cubic copper (space group Fm$\bar{3}$m), (1 1 0)-oriented surface, 19.3 Å film / PBE+D3 / work function φ 4.29 eV; vs experiment: work function 4.48 eV (fcc, single crystal, (110) face, photoemission)